Simulation summary

Q: What does r2SCAN + Boltzmann transport with a constant relaxation time give for NaTl-type LiZn (Fd-3m) (r2SCAN structure) (remark: this method missed its lab check on Hall coefficients for a constant mean free path)?
A: The low-field Hall coefficient R0 at T = 295 K is 0.912 ×10⁻¹⁰ m³/C.

Q: What does HSE06 + Boltzmann transport with a constant mean free path give for Cu3Au-type ScIr₃ (r2SCAN structure) (remark: the same calculation in r2SCAN missed its lab check)?
A: The low-field Hall coefficient R0 at T = 295 K is 0.473 ×10⁻¹⁰ m³/C.

Q: What does LAK + Boltzmann transport with a constant mean free path give for YB2C2 (P4/mbm) (r2SCAN structure) (remark: the same calculation in r2SCAN missed its lab check)?
A: The weak-field ordinary Hall coefficient at 295 K with the magnetic field along the a axis is -3.17 ×10⁻¹⁰ m³/C, the normal Hall coefficient at 295 K in a weak magnetic field parallel to c (negative for n-type conduction) is -1.59 ×10⁻¹⁰ m³/C and the ordinary RH at 295 K (low-field limit, directional average, negative if electron-like) is -2.64 ×10⁻¹⁰ m³/C.

Task: estimate the PBEsol + Boltzmann transport with a constant relaxation time result for SrNi₃Ge₂ (P6₃/mmc) (r2SCAN structure) (remark: the same calculation in r2SCAN missed its lab check on Hall coefficients for a constant mean free path; so anisotropic that a polycrystal's value can lie far from the mean).
Answer: weak-field ordinary Hall coefficient at 295 K with the magnetic field along the a axis 2.31 ×10⁻¹⁰ m³/C, normal Hall coefficient at 295 K in a weak magnetic field parallel to c (negative for n-type conduction) 1.06 ×10⁻¹⁰ m³/C and ordinary RH at 295 K (low-field limit, directional average, negative if electron-like) 1.89 ×10⁻¹⁰ m³/C